iridium thermal ALD on the Ir(211) surface by alternating Ir(CH2CHCH2)3 and O2 pulses (doses: 10 Pa for 2 s then 100 Pa for 10 s, with 5 s purges) was studied in a mean-field microkinetic model on rev-vdW-DF2 (worse than guessing on published processes) (remark: this model missed its lab check; every site acts as a step edge in the model; the precursor already loosens a ligand as it lands; the model has no sink for the precursor's carbon, so any that stays limits growth; self-limited growth; growth that counts as self-limited may still rise with the dose), where its net Ir growth per cycle (300 °C) equals 9.6 atoms/nm².
IrSi thermal ALD (IrCl3 → Si2Cl6 → H2 pulse sequence) on IrSi(011) (Si-terminated, b < a < c) (doses: 10 Pa for 2 s then 100 Pa for 10 s then 100 Pa for 10 s, with 5 s purges) was studied in a mean-field microkinetic model on RPBE//rev-vdW-DF2 (worse than guessing on published processes) (remark: this model missed its lab check; growth from the precursor alone may be false; some by-products' volatility is assumed; saturation is unsure, as dense layers rebuild the surface; unlimited, CVD-like growth from an endless supply of gas, off the film's composition), where its net Ir growth per cycle (100 °C) equals 0.60 atoms/nm², its net Si growth per cycle (100 °C) equals 0.00 atoms/nm², its net Ir growth per cycle (200 °C) equals 170 atoms/nm², its net Si growth per cycle (200 °C) equals 0.00 atoms/nm², its net Ir growth per cycle (300 °C) equals 9400 atoms/nm² and its net Si growth per cycle (300 °C) equals 0.00 atoms/nm².